Calculated properties

CeNi2Al5 in Immm by r2SCAN => imaginary part of the interband dielectric function at 0.5 eV 55, imaginary part of the interband dielectric function at 0.75 eV 42, imaginary part of the interband dielectric function at 1 eV 29, imaginary part of the interband dielectric function at 1.25 eV 23, imaginary part of the interband dielectric function at 1.5 eV 23, imaginary part of the interband dielectric function at 2 eV 22